compound; space group; functional; mean Na Bader volume [Å^3]; mean O Bader volume [Å^3]; mean H Bader volume [Å^3]
Na₇H₅O; Cmcm; r2SCAN; 9.8; 23.8; 17.8